DFT results

| crystal | symmetry | system | functional | volume [Å³ per atom] |
|---|---|---|---|---|
| CdTi2Si | R-3m | - | PBEsol | 18.0 |
| TiFeIrAl | F4̄3m, #216 | - | PET-OMat-S (machine-learned potential) | 13.4 |
| RbO | Cmce, #64 | - | WC | 21.2 |
| Sc₄Au₂ZnAl | R3̄m, #166 | - | MACE-MPA-0 (machine-learned potential) | 19.5 |
| Sr2LiCuP2 | Pmm2 | 1 + 1 superlattice | optB86b-vdW | 21.4 |
| VMn2 | I4/mmm | - | PET-OMat-S (machine-learned potential) | 11.6 |
| Ba₄Mg₃Cd | Im3̄m, #229 | - | PET-OMat-S (machine-learned potential) | 41.2 |
| La₂Pd₄Sb₂AsP | P4̄m2, #115 | m/n superlattice, m = 1, n = 1 | r²SCAN | 20.9 |
| SrCaO2 | R-3m | 2 + 2 superlattice | rigid-ion Morse (force field) | 15.2 |
| BaSrO₂ | P6̄m2, #187 | m/n superlattice, m = 3, n = 3 | PBEsol | 18.2 |
| Zr₂Ti₂IrCu | Pmm2, #25 | m/n superlattice, m = 2, n = 2 | PBEsol | 16.9 |
| TaTi | P6̄m2, #187 | m/n superlattice, m = 3, n = 3 | EAM (force field) | 17.8 |
| Mn₂Co₄AlGe | P4/nmm, #129 | m/n superlattice, m = 2, n = 2 | PBEsol | 11.2 |
| CsSrSb | P4/nmm, #129 | - | r²SCAN | 48.4 |
| CsCl-type RhAl | - | - | OFR2 | 13.1 |
| Pd₄Ag₂AlGa | Pmmm, #47 | m/n superlattice, m = 1, n = 1 | r²SCAN+D3(BJ)-ATM | 15.0 |